B20 RuSi, Ag in an interstitial position by DFT-r2SCAN => nearest-neighbor Ag-Si distance (charge state -1) 2.19 Å